First-principles data

rutile TiO2 with 2 Al for Ti and 1 O vacancy in 8 formula units, lowest arrangement found, (100) film at +2% biaxial strain, space group P1, the ideal rutile cell's axes, single domain at 0 K and fixed strain by GGA-PBEsol (remark: the same calculation in r2SCAN+rVV10 missed its lab check; the cell is polar, so this may be a frozen ferroelectric's response; r2SCAN+rVV10 missed a lab check of how strain shifts anatase's soft mode; undoped rutile TiO2 comes out much too soft) → out-of-plane induced polarization at 1 MV/cm (softer sense) 2.47 μC/cm2, dielectric energy storage density under 1 MV/cm perpendicular to the film for the softer field sign 1.24 J/cm³
wurtzite AlN with Zn on 4.17% of the cation sites and Ti on 4.17% of the cation sites, stress-free, one quasi-random Al44Zn2Ti2N48 cell, lowest unconstrained path found for polarization reversal in 48 formula units by HSE06 on r2SCAN+rVV10 geometries (remark: not checked against measurements) → ΔE_sw (switching barrier) 84.4 meV per formula unit
gaseous TaMe2, name: dimethyltantalum by ωB97M-V//ωB97X-D3(BJ) → Ta 5d contribution to the hole orbital after ionisation without geometry relaxation 50 %, Ta 6s contribution to the hole orbital after ionisation without geometry relaxation 46 %, r_rms (ionized orbital, vertical ionization) 1.7 Å
Mo2C (space group Pbcn), H migration by the interstitial mechanism, no tunneling, in the fastest direction, along [001] by PBEsol + harmonic transition-state theory on rescaled r2SCAN geometries and vibrations (remark: not checked against measurements) → log₁₀ D (D in m²/s) at 100 °C -15.7, log₁₀ D (D in m²/s) at 400 °C -11.5, log₁₀ D (D in m²/s) at 800 °C -9.6, effective activation energy of diffusivity, −k_B d(ln D)/d(1/T), at 400 °C 0.69 eV, common logarithm of the diffusion frequency factor D₀ in m²/s at 400 °C -6.3
gaseous HfEtCl2, name: dichloro(ethyl)hafnium by PBE0-D3(BJ)//ωB97X-D3(BJ) (remark: not checked against measurements) → vertical IE 7.55 eV, AIE (cation rearranges) 6.69 eV, vertical first electron affinity 0.90 eV, electron affinity E(optimized neutral) − E(optimized anion) 0.92 eV, anion vertical detachment energy 1.03 eV
Si dangling-bond defect backed by Ge, O and Si, one each, near the interface of HfO2/SiO2 on Si0.75Ge0.25(001) strained to Si, 0.6 Å into the Si0.75Ge0.25 from interface 1, the upper (001) face of Si0.75Ge0.25 against SiO2, total charge 0, reaction: Si• + NH3 → Si-NH2 + H by LC-ωPBE (remark: one path at one site in one model; the bonds that change differ from those named; the released atom ends up bonded, not free; not checked against measurements) → energy at the top of the minimum-energy path relative to the unreacted neutral dangling bond and isolated NH3 0.78 eV
0.25 ML O(hcp)/Ru(0001)-(2×2), C atom (bonded to 2 H, C and Si) of intact adsorbed Si(nPr)Cl3, coverage 0.99 × 10¹⁴ cm⁻² by PBEsol ΔSCF on r2SCAN+rVV10 geometries (remark: not checked against measurements; at best metastable, as a reacted form is lower) → core-level C 1s binding-energy shift (relative to C bonded to 2 H, C and Si in gaseous Si(nPr)Cl3, after adding the adsorbate-free surface's work function) -0.95 eV
bare TiN(100), tricarbonyl(trimethylenemethane)ruthenium adsorbed on a full inhibitor layer of CF3COOH (bound by CF3COOH → C2O2F3* + ½ H2; 5.6 per nm²), less one molecule per cell,, 1.78 nm² cell by r2SCAN+rVV10 (remark: not checked against measurements; its electronic state is in doubt) → molecular ΔE_ads (negative for binding) -0.69 eV
polar orthorhombic (Pca21) HfO2 with Sn on 6.25% of the cation sites, (001) film at +2% biaxial strain, one quasi-random Hf30Sn2O64 cell, single domain, axis 1 the long one and 3 along the polarization as counted from fluorite by LDA (remark: not checked against measurements) → elastic constant C11 275 GPa, elastic constant C22 381 GPa, elastic constant C33 357 GPa, elastic constant C23 112 GPa, elastic constant C13 75 GPa, elastic constant C12 88 GPa
free-standing fluorite (Fm-3m) CeO2(111) slab with 6 cation layers, bare surfaces by r2SCAN+rVV10 (remark: this method missed its lab check) → (d_1,2 − d_bulk)/d_bulk for cation planes numbered from the surface (mean over both sides of the slab) -0.7 %, (d_2,3 − d_bulk)/d_bulk for cation planes numbered from the surface (mean over both sides of the slab) 0.1 %, (d_3,4 − d_bulk)/d_bulk for cation planes numbered from the surface (mean over both sides of the slab) 0.0 %
reaction CH3C* → CH3* + C* on Si-terminated TiSi(210) (axes b < c < a) by rev-vdW-DF2 → transition-state C–C bond length for the bond being broken 2.45 Å, imaginary frequency of the transition state (magnitude, rigid slab) 234 cm^-1, q_Bader(ads) at the TS -1.84 e, zero-point vibrational energy correction to the forward reaction barrier -0.09 eV
Zr (space group P63/mmc), N migration by the interstitial mechanism, in the slowest direction, nearly isotropic by RPBE + harmonic transition-state theory on rescaled r2SCAN geometries and vibrations (remark: the same calculation in r2SCAN missed its lab check on diffusivities) → log₁₀ D (D in m²/s) at 100 °C -36.1, log₁₀ D (D in m²/s) at 400 °C -22.7, log₁₀ D (D in m²/s) at 800 °C -16.5, effective activation energy of diffusivity, −k_B d(ln D)/d(1/T), at 400 °C 2.22 eV, common logarithm of the diffusion frequency factor D₀ in m²/s at 400 °C -6.0
SiH3Cl* → SiH3* + Cl* on Si-terminated tetragonal MoSi2(112) with 16.9 preadsorbed Si atoms/nm², cell cross-section 1.24 nm^2 by RPBE//rev-vdW-DF2 (remark: the layer has a lower arrangement that the search missed; the surface itself rearranges; counts from the reactant's rearranged layer) → E_TS relative to the gas-phase reactant 0.96 eV
4H-silicon carbide, substitutional P impurity at the C site adjacent to a substitutional N impurity at the C site, 4H polytype, charge +1, spin 1/2, on the hexagonal site of C and the hexagonal site of C, about C1 symmetry, nucleus: C with 4 Si at 1.85 to 1.89 Å, 1.85 Å from the atom with the most spin by HSE (remark: sensitive to the k-mesh) → A(¹³C) principal value (smallest in magnitude) 53.7 MHz, principal ¹³C hyperfine coupling constant of intermediate magnitude 54.4 MHz, largest-magnitude principal value of the ¹³C hyperfine tensor 60.5 MHz, core-polarization contribution to the ¹³C isotropic hyperfine coupling constant -0.25 MHz
methylated silica glass (SiCOH) with three Si atoms per methyl group (simulation cell Si30C10O55H30), reaction Si-O + H2O → Si-OH + H-O of one molecule with one Si-O bond, at one Si–O–Si linkage of 124°, 1.64 Å breaking bond selected for a low-energy saddle point, target Si bonded to 3 O and 1 C, leaving O to 2 Si by rev-vdW-DF2 on r2SCAN+rVV10 geometries (remark: the same calculation in r2SCAN+rVV10 missed its lab check on reaction energies; the glass is a bond-switching model) → ΔE_r with respect to the isolated gas molecule and the empty glass host (exothermic if < 0) -0.14 eV
Cl-covered Ge(111), reaction SiCl2(g) + Cl* → SiCl3* (insertion in a surface bond) at a surface Ge atom, periodic surface cell, 1.25 nm² by transition-state theory on HSE06-D3(BJ)//r2SCAN+rVV10 with a CCSD(T) cluster correction (remark: not checked against measurements) → log10 of the number of barrier crossings per second per free site from the gas at 1 Torr, 300 °C -2.6, log10 of the number of barrier crossings per second per free site from the gas at 1 Torr, 400 °C -2.1, log10 of the number of barrier crossings per second per free site from the gas at 1 Torr, 500 °C -1.7, log₁₀ of the first-order rate constant for reaction from the adsorbed state, in s⁻¹, at 300 °C 5.5, log₁₀ of the first-order rate constant for reaction from the adsorbed state, in s⁻¹, at 400 °C 6.3, log₁₀ of the first-order rate constant for reaction from the adsorbed state, in s⁻¹, at 500 °C 6.9
isolated Br⁰–Cs⁰ atom pair, most stable electronic state found, E = 0 for the dissociated atoms by scalar-relativistic Hartree-Fock (remark: not checked against measurements) → interaction energy ΔE_int at 1.3 Å 86.07 eV, interaction energy ΔE_int at 1.4 Å 61.16 eV, interaction energy ΔE_int at 1.5 Å 43.67 eV, interaction energy ΔE_int at 1.6 Å 31.32 eV, interaction energy ΔE_int at 1.8 Å 16.13 eV, interaction energy ΔE_int at 2 Å 7.428 eV
hydroxylated α-Al2O3(0001), with 15.3 bridging OH per nm², band of the bend of CH bonded to two C (mixed with the C-C stretch of CH bonded to two C; bend of CH bonded to two C and Hf; the 3rd highest in wavenumber of 7 such; one mode per cell) at the reacting site after the step O-H* + Hf(MeCp)2Me(OMe) → O-Hf(MeCp)2(OMe)* + CH4, 1.4 nm² cell by GGA-PBEsol (remark: such values missed their lab check in r2SCAN+rVV10; the product may have lower forms) → ω_harm 1037 cm^-1
ferroelectric orthorhombic (Pca2_1) Hf0.5Zr0.5O2(111) sandwiched between short-circuited Ir(111) electrodes, 4 cation planes thick, ordered alloy, fcc Ir strained to fit the film, abrupt single-domain model, polarization counted from cubic fluorite, at the interface that the polarization points toward by r2SCAN+rVV10 (remark: not checked against measurements) → number of contacts per unit area between film Hf and electrode Ir atoms 13.3 per nm², min. contact length (film Hf to electrode Ir) 2.94 Å, average Hf(film)–Ir(electrode) bond length 3.28 Å
unsaturated bond on a Si atom bonded to three other Si atoms, close to the interface of Al2O3 on Si(001), 0.9 Å into the Si from interface 1, the upper (001) face of Si against Al2O3, total charge 0, reaction: Si• + HF → Si-F + H by r2SCAN + harmonic transition-state theory (remark: one path at one site in one model; the released atom ends up bonded, not free; more than one step, with one saddle converged; only H's modes are counted; no tunnelling; not checked against measurements) → KIE (k_H/k_D) of the reverse reaction at 125 °C 2.1, KIE (k_H/k_D) of the reverse reaction at 400 °C 1.7
surface reaction CHOH* → HCO* + H* on the Si-terminated PtSi(011) surface (axes b < a < c) by r2SCAN+rVV10//rev-vdW-DF2 (remark: the same calculation in rev-vdW-DF2 missed its lab check) → barrier height from the adsorbed reactant to the transition state 0.46 eV
deprotonation of [SnCl2(H2O)2] in water to give [SnCl2(OH)]⁻, H2O and H⁺ by ωB97M-V/C-PCM//B3LYP-D4 with no outer waters and a literature proton hydration energy (remark: the same calculation in ωB97M-V/SMD missed its lab check) → acidity constant pK_a at 25 °C 1.0
Cu(110) + 8.4 O/nm² (adsorbed on the bare surface), removal of one surface atom as CuO(g), 0.72 nm^2 surface supercell by rev-vdW-DF2//r2SCAN+rVV10 (remark: not checked against measurements; a rebuilt layer, which a real surface needn't reach; an upper bound) → E_rem, lowest value among the sites found, any ligands sourced from the surface 5.12 eV
the Σ21 (4-21)[11-2] symmetric tilt grain boundary in bcc Mo by GGA-PBEsol (remark: not checked against measurements) → W_sep 4.76 J/m2